Computed values

tetragonal CuTiHf(001) surface in P4/nmm (10.6 Å thick) was studied in HSE, where its mean density of states in a window of roughly ±0.2 eV centred on EF equals 0.916 states/eV per atom. cubic AlFeMnMo in F4̄3m was studied in MACE-MPA-0 (machine-learned potential), where its longitudinal wave speed cL in a polycrystal equals 6.262 km/s, its polycrystalline shear wave velocity equals 3.221 km/s and its θD^el equals 460.1 K. A neutral V_Zn center (site 2 of 5) in monoclinic Zn₅MgO₆ in Pm (supercell of 24 atoms) was studied in AM05, where its total spin moment per cell equals 1.957 μB and its largest single-site spin moment (m_max) equals 0.334 μB. tetragonal Pd₂Pt₃Co₅ in P4/mmm was studied in WC, where its mean density of states in a window of roughly ±0.4 eV centred on EF equals 1.189 states/eV per atom, its spin polarization near the Fermi level equals -61.92 % and its largest single-site spin moment (m_max) equals 1.912 μB. Within WC, a neutral O interstitial in Mg2AgF5 in Cmcm (48-atom cell) is found to have a total spin moment per cell of 2 μB and a largest single-site spin moment (m_max) of 1.194 μB. trigonal AgRh₂Sr₆ in P3̄1m was studied in HISS, where its mean density of states in a window of roughly ±0.4 eV centred on EF equals 0.475 states/eV per atom. tetragonal PtRuW₂(100) surface in I4/mmm (7.8 Å thick) was studied in HSE (remark: doubtful: it includes the strain energy of another functional's geometry), where its surface energy equals 3.57 J m⁻². monoclinic Pd₇SnTe₈ in P2/m (mid pair) was studied in HSEsol (remark: doubtful: it includes the strain energy of another functional's geometry), where its pair association energy (negative favors association) equals -0.204 eV. Within r2SCAN+rVV10, cubic InLaMgSr(110) surface in F4̄3m (5.6 Å thick) is found to have a surface energy of 0.69 J m⁻². Sr substituting for La in LaNiO3 in R-3c (1 in 8) was studied in PBEsol+DMFT, where its largest screened d-shell local moment in the paramagnetic phase equals 0.473 μB and its maximum instantaneous local moment of a d shell equals 1.319 μB. Within r²SCAN, monoclinic InWO₄ in P2₁/c is found to have an enthalpy of formation of -2.01 eV per atom. A Ta_Bi center in rhombohedral AlBiO₃ in R3c (substituted fraction x = 1/8) was studied in r²SCAN (remark: doubtful: two programs disagree under PBEsol), where its substitutional energy equals 0.14 eV. Within HSE12s, cubic CoRuY₂(110) surface in Fm3̄m (9.4 Å thick) (remark: doubtful) is found to have a work function Φ of 3.23 eV. Within GGA-PBEsol, Fe15GaGe4 in P4/mmm is found to have an enthalpy of formation of -0.13 eV per atom. monoclinic Hg₂ZnCd₃O₆ in C2/m was studied in GGA-PBEsol, where its me* equals 0.67 m_0. Within GGA-PBEsol, a Pb_Sn center in rhombohedral SnIn₆ in R3̄ (substituted fraction x = 1/5) is found to have a lattice parameter along the a axis of 14.11 angstrom, a lattice parameter c of 3.179 angstrom, a doped-site bond distance d_avg, averaged over the 8 nearest neighbours of 3.315 angstrom and a volume change per atom of 0.362 %.